Simulation summary

Task: estimate the LDA result for LiIBr2 in R-3m.
Answer: second-order elastic constant C11 27.54 GPa, second-order elastic constant C12 12.38 GPa, second-order elastic constant C13 16.26 GPa, second-order elastic constant C33 116.2 GPa and second-order elastic constant C44 -5.96 GPa